DFT results

Q: What does rev-vdW-DF2 give for Al(MeCp)(CH3)2 adsorbed on Al/Sc-terminated Al3Sc(111) (remark: some starts fell apart, so it may be short-lived)?
A: The nearest-neighbor distance from adsorbate Al to surface Al is 2.74 Å, the d_min(Al–Sc), adsorbate Al to surface Sc is 2.97 Å, the d_min(C–Sc), adsorbate C to surface Sc is 2.54 Å, the d_min(H–Sc), adsorbate H to surface Sc is 2.28 Å, the maximum Al–C bond distance in the adsorbate is 2.27 Å and the longest C–C bond in the adsorbed species is 1.49 Å.

Q: What does rev-vdW-DF2 give for Ti(HN(CH3)2)(NH2)Cp adsorbed on N/Ti-terminated TiN(100)?
A: The q_ads (Bader) is 0.26 e, the ΔΦ (after minus before adsorption) at one adsorbate per 1.34 nm² is -0.50 eV and the highest harmonic wavenumber of the adsorbate is 3441 cm-1.

Task: estimate the harmonic transition-state theory on RPBE//rev-vdW-DF2 result for I abstraction from adsorbed cyclo[C(CH₂CH₃)(SiI)CHCHCHCH] giving adsorbed cyclo[C(CH₂CH₃)(Si)CHCHCHCH] and adsorbed I on Ni-terminated δ-Ni₂Si(100) (b < a < c setting).
Answer: decadic logarithm of the forward rate coefficient in s⁻¹ at 200 °C 12.3, decadic logarithm of the forward rate coefficient in s⁻¹ at 300 °C 12.4, decadic logarithm of the forward rate coefficient in s⁻¹ at 400 °C 12.5 and log10(k_rev/s⁻¹) at 300 °C, per site at unit coverages 3.0

Task: estimate the ωB97M-V/SMD//B3LYP-D4 result for the fourth intermediate in the aqueous cleavage of the Si-N bond of Si(NH2)3-NHSi(NH2)3 (a cluster model of silicon nitride) by HF with H3O⁺ (3 further explicit waters, etchant at 1 mol/L, its parts already together, associative path; at this point: adduct).
Answer: Si(central)–N(leaving) Wiberg index 0.61, IAO-derived charge of the silicon center 1.76 e and net atomic charge of the leaving N from IAO population analysis -1.19 e

Q: What does ωB97M-V without VV10//ωB97X-D3(BJ) give for gaseous NBr (name: nitrogen monobromide) (remark: not checked against measurements)?
A: The mean static electronic polarisability is 4.43 Å^3.

Task: estimate the r2SCAN result for a Zn atom (bonded to 4 O; to 3 O without the defect; 2.75 Å from the defect) at an O vacancy (charge +2; the missing O was bonded to 4 Zn; nearest metals Zn at 1.9 Å, Zn at 2.4 Å, Zn at 2.7 Å, Zn at 2.8 Å and Ga at 3.1 Å) in Ga-Zn-O in the amorphous phase (Ga:Zn at. ratio 1:5) (remark: not checked against measurements; a learned potential made the glass; includes a lasting rearrangement of the glass; without the cell's charged background, about 0.2 eV higher per unit of positive charge; with the core hole its sign may differ).
Answer: initial-state Zn 1s core-level binding energy shift relative to the Zn average in the defect-free film 0.35 eV and initial-state chemical shift of the Zn 1s XPS binding energy from the same atom's defect-free value -0.20 eV

Q: What does r2SCAN-D4//ωB97X-D3(BJ) give for the gas-phase DI channel e⁻ + BBr₂I → 2e⁻ + BBrI⁺ + Br (remark: not checked against measurements)?
A: The thermochemical threshold at 0 K is 11.15 eV.

Q: What does transition-state theory on PBEsol give for In/graphene (single adatom) (remark: the same calculation in r2SCAN+rVV10 missed its lab check on barriers; the prefactor is assumed, and may be tenfold off)?
A: The rate constant k_hop(25 °C) per path, easiest direction is 1.2e+11 s⁻¹ and the rate constant k_hop(100 °C) per path, easiest direction is 3.3e+11 s⁻¹.

Task: estimate the r2SCAN result for an O atom (neighbours Ga at 1.95 Å (which has 4 O), In at 2.12 Å (4 O), In at 2.18 Å (5 O), In at 2.41 Å (4 O); 2.93 Å from the defect) at an O vacancy (charge +1; the missing O was bonded to 2 In and 1 Ga; nearest metals In at 2.1 Å, In at 2.2 Å, Ga at 3.0 Å, In at 3.2 Å and Ga at 3.5 Å) in amorphous InGaZnO4 (remark: a learned potential made the glass; it may ionize in a larger cell; this form is never the stable one in HSE06).
Answer: s-orbital spin population in the atom's PAW sphere 0.015 electrons and n_p↑ − n_p↓ within the atomic PAW sphere 0.068 electrons

Q: What does r2SCAN+rVV10 give for the reaction HfCl4 → HfCl3* + Cl* on pristine NiAl(110) (0.92 nm² cell)?
A: The d_TS(Hf–Cl) of the bond cleaved in the reaction is 3.21 Å, the lower bound on ν_imag of the transition state is 52 cm-1 and the zero-point energy difference between the transition state and the separated reactants is 0.00 eV.

Q: What does r2SCAN give for a Zn atom (bonded to 4 O; 3.49 Å from the defect) at an O vacancy holding one H (charge +1; as H on metal; the missing O was bonded to 3 In; nearest metals In at 2.1 Å, In at 2.3 Å, In at 2.6 Å, In at 2.9 Å and In at 3.3 Å) in amorphous In-Ga-Zn oxide (In:Ga:Zn = 5:1:6) (remark: such values missed their lab check; a learned potential made the glass)?
A: The ⁶⁷Zn quadrupolar coupling constant C_Q is -12.4 MHz and the quadrupolar asymmetry parameter η_Q is 0.37.

Q: What does r2SCAN ΔSCF on r2SCAN+rVV10 geometries give for a surface Mo atom (bonded to O and 10 Mo, and to N of the adsorbate; 1.0 Å below the adsorbate-free surface's top heavy atom) beside intact adsorbed HNMe2 on Mo(110), with half a layer of O in threefold hollows (2×1) (coverage 0.89 per nm²) (remark: its lab check passed, but had no case like this)?
A: The E_B(Mo 3d5/2) (E_F = 0, calibrated to one experimental line) is 228.17 eV, the Mo 3d5/2 binding energy shift relative to the substrate peak is 0.27 eV, the Mo 3d5/2 XPS shift due to initial-state effects, measured from the substrate's own peak is 0.44 eV and the final-state component of the Mo 3d5/2 CLS (referenced to the substrate line) is -0.17 eV.

Q: What does optB88-vdW//rev-vdW-DF2 give for the ligand dissociation step on Al-terminated gamma-TiAl(110) (Al(N(CH₃)₂)Cl₂* → AlCl₂* + N(CH₃)₂*) (remark: the same calculation in rev-vdW-DF2 missed its lab check)?
A: The activation barrier relative to the adsorbed reactant is 0.94 eV and the transition-state level on the energy profile, with the gas-phase reactant as zero is -1.53 eV.

Q: What does rev-vdW-DF2//r2SCAN+rVV10 give for the reaction O(surface) + 2 HF(g) → 2 F(surface) + H2O(g) on a-TiO₂(101) (a = anatase), initially bare, with 7.8 O per nm² each replaced by 2 F (1.16 nm² cell) (remark: not checked against measurements; a rebuilt layer, which a real surface needn't reach)?
A: The average ΔE of reaction over the coverage range from zero to the present coverage is -1.11 eV and the mean energy of reaction for raising the coverage from 5.2 per nm² to this value is -0.72 eV.

Task: estimate the PBE0-D3(BJ)//ωB97X-D3(BJ) result for gaseous RhClBr2 (name: dibromochlororhodium) (remark: not checked against measurements; a ground state's spin is unsure; the ion may have a lower form).
Answer: adiabatic IP 9.35 eV

Task: estimate the DD-RSH-CAM result for Ru on Li's site in ferroelectric LiTaO3 (space group R3c) (remark: less sure for a partly filled d or f shell; a charge may not be stable).
Answer: trap level E_t − E_v (+1/0) 5.71 eV, trap depth E_c − E_t (+1/0) 0.91 eV, trap level E_t − E_v (0/-1) 5.78 eV and trap depth E_c − E_t (0/-1) 0.84 eV

Task: estimate the r2SCAN result for an O atom (bonded to 2 In, 1 Ga and 1 Zn; 2.60 Å from the defect) at an O vacancy holding one H (charge -1; as H on metal; the missing O was bonded to 3 In and 1 Ga; nearest metals Ga at 1.6 Å, In at 1.7 Å, In at 2.3 Å, In at 2.5 Å and Ga at 3.7 Å) in amorphous InGaZnO_x (In/Ga/Zn molar ratio 3/2/1) (remark: such values missed their lab check; a learned potential made the glass; it may ionize in a larger cell; metals trap two of the electrons, and in HSE06 such forms are almost never as stable as charge +1).
Answer: ¹⁷O QCC (C_Q) -3.40 MHz and quadrupolar asymmetry parameter η_Q 0.60

Q: What does r2SCAN with half a core hole give for an O atom (neighbours Ga at 1.81 Å (which has 5 O), In at 2.13 Å (6 O), In at 2.18 Å (6 O)) in amorphous In-Ga-Zn oxide (In:Ga:Zn = 3:1:1) (defect-free, quenched sample 1, 1 eV broadening, energy scale calibrated to ZnO's measured peak) (remark: such values missed their lab check; a learned potential made the glass)?
A: The O K-edge absorption onset at a cross section of 0.25 Mb is 532.35 eV, the centroid energy of the O K-edge absorption spectrum between 528 and 548 eV is 538.47 eV, the E_peak (O K-edge XAS, peak 1 of 3) is 534.4 eV, the energy of the 2nd of 3 maxima in the oxygen K-edge X-ray absorption spectrum is 536.0 eV and the position of the 3rd of 3 oxygen K-edge X-ray absorption peaks is 538.1 eV.

Task: estimate the r2SCAN+rVV10 result for initially clean Al(111) after adsorption of 29.0 F atoms per nm² (0.83 nm² cell) (remark: a rebuilt layer, which a real surface needn't reach).
Answer: mean atoms-in-molecules (AIM) charge on added F attached to 2 Al and sitting more than 0.6 Å below the highest of them -0.89 e and avg. F-Al bond length (added F bonded to 2 Al, ≥1 of them over 0.6 Å above it) 1.819 Å

Task: estimate the r2SCAN+rVV10 result for one titanium atom on an unsupported InSe monolayer with one selenium vacancy on the upper side (where it lands from above).
Answer: Bader charge on the Ti atom 1.07 e, site-projected moment of Ti (Hirshfeld scheme) 1.81 Bohr magnetons, total magnetization 2 Bohr magnetons, shortest Ti-Se distance 2.66 Å and shortest Ti-In distance 2.78 Å

Task: estimate the harmonic transition-state theory on r2SCAN+rVV10//rev-vdW-DF2 result for the reaction BN* → B* + N* on Al/Rh-terminated RhAl(110) (remark: the same calculation in rev-vdW-DF2 missed its lab check on barriers).
Answer: decadic logarithm of the forward rate coefficient in s⁻¹ at 200 °C -6.7, decadic logarithm of the forward rate coefficient in s⁻¹ at 300 °C -3.3, decadic logarithm of the forward rate coefficient in s⁻¹ at 400 °C -0.8 and log10(k_rev/s⁻¹) at 300 °C, per site at unit coverages 4.5

Task: estimate the r2SCAN-D4/SMD//B3LYP-D4 result for the aqueous cleavage of the Si-O bond of Si(OSiH3)F2-OSiH3 (a cluster model of SiO2) by water (3 further explicit waters, in pure water, an alternative to the lowest path found, associative path) (remark: this method missed its lab check).
Answer: Δ‡G at 25 °C (greatest increase from the reactants or any preceding local minimum) 38.7 kJ mol⁻¹

Q: What does PBEsol give for the polar Pca2₁ phase of HfO₂ with 6.25 cat.% Gd and compensating vacancies on 1.56% of O sites (stress-free, one quasi-random Hf30Gd2O63 cell) (remark: not checked against measurements)?
A: The Hill average of the bulk modulus, K_H is 210 GPa and the Hill-averaged shear modulus is 103 GPa.

Q: What does PBEsol + Boltzmann transport give for WC-type TaN (remark: the same calculation in r2SCAN missed its lab check)?
A: The λ_a at 295 K, electron mean free path from (ρλ)_a/ρ_ph,a is 66.3 nm, the phonon-limited electron mean free path at 295 K along the c axis, calculated as ρλ divided by the phonon-limited resistivity is 81.3 nm, the current-weighted electron MFP along a at 295 K is 90.0 nm and the current-weighted electron mean free path along the c axis at 295 K is 101 nm.

Task: estimate the r2SCAN+rVV10 result for pyrrole adsorbed on Si(100)-(2×1), with one H on each dimer atom (coverage 0.85 per nm², intact).
Answer: shortest adsorbate-surface C(ads)···H(surf) contact (non-bonded) 2.65 Å

Task: estimate the rev-vdW-DF2 result for a CH3COCHCOCH3 adsorbate layer on the iridium (211) surface (1.09 nm² cell, acac: acetylacetonate).
Answer: Φ at 3.7 adsorbates per nm² 3.09 eV and mean atoms-in-molecules (Bader) net charge per adsorbate at 3.7 per square nanometre -0.50 e

Q: What does TASK on r2SCAN geometries give for W-substituted SnO₂ (P42/mnm, 2.08% of the Sn sublattice, dopant concentration 5.7×10²⁰ cm⁻³) (periodic array of neutral dopants, at the undoped r2SCAN lattice, no spin-orbit coupling) (remark: the same calculation in HSE06 missed its lab check; dopant states pin the Fermi level, so the carrier count is an estimate)?
A: The optical effective mass along the c axis (undoped host, rigid bands, same electron concentration) is 0.304 mₑ and the m*_opt ⊥ c (undoped host, rigid bands, same n) is 0.368 mₑ.

Q: What does r2SCAN+rVV10 give for a free-standing (100) slab of tetragonal (P42/nmc) HfO₂ with 8 cation layers (indexed on a 3.6 × 3.6 × 5.2 Å cell, with 1 × (O replaced by 2 F) on each face per 37 Å² cell) (remark: not checked against measurements; it may have no barrier to the lower form; only metastable)?
A: The average net cation charge from Bader analysis in cation layer 1, counted from the termination with the higher vacuum level is 2.66 e, the average net cation charge from Bader analysis in cation layer 2, counted from the termination with the higher vacuum level is 2.65 e, the average net cation charge from Bader analysis in cation layer 3, counted from the termination with the higher vacuum level is 2.68 e, the average net cation charge from Bader analysis in cation layer 4, counted from the termination with the higher vacuum level is 2.67 e, the average net cation charge from Bader analysis in cation layer 5, counted from the termination with the higher vacuum level is 2.68 e and the average net cation charge from Bader analysis in cation layer 6, counted from the termination with the higher vacuum level is 2.66 e.

Q: What does r2SCAN-D4//PBE0-D3(BJ) give for the gas-phase reaction FeCl → Fe + Cl (remark: a ground state's spin is unsure)?
A: The bond dissociation energy at 298 K (as an enthalpy) is 370.2 kJ mol⁻¹.

Task: estimate the r2SCAN+rVV10 result for one H2 molecule in Si₄O₅N₂ (amorphous) (at one cell's bottleneck, in a ring of 6 Si, 1 N and 5 O atoms, centred 2.11 Å from the nearest atom of the undisturbed glass, closest contact H to O 2.17 Å, at the transition state) (remark: a learned potential made the glass).
Answer: harmonic wavenumber ν̃ of the highest-frequency guest mode in a rigid glass matrix 4480 cm-1, 2nd highest harmonic normal-mode frequency of the gas species with the glass network fixed 830 cm-1, 3rd highest harmonic frequency of the guest (host atoms fixed) 620 cm-1, guest harm. vib. freq. (4th highest, glass fixed) 550 cm-1 and guest harm. vib. freq. (5th highest, glass fixed) 320 cm-1

Q: What does RPBE-D3//r2SCAN+rVV10 give for acetylacetone (enol) adsorbed on fluorinated bixbyite In2O3(111), with 3.4 bridging F per nm² (coverage 0.56 per nm², reacted: split into C5H7O2 (on In) and H (on O), 1 O-H bond opened) (remark: not checked against measurements; other products may be lower)?
A: The reactive adsorption energy from the gas (negative if exothermic) is -1.25 eV.

Q: What does one-shot HSE06 on r2SCAN+rVV10 orbitals and geometries give for a free-standing (100) film of 6 cation layers cut from antipolar orthorhombic (Pbca) ZrO2 (indexed on a 10.1 × 5.3 × 5.1 Å cell, with 1 H2O taken up on each face per 27 Å² cell) (remark: not checked against measurements; sensitive to the arrangement of H; the k-mesh can miss a band edge)?
A: The electron affinity measured from the bulk E_C to the mean of the two surface vacuum levels is 2.21 eV.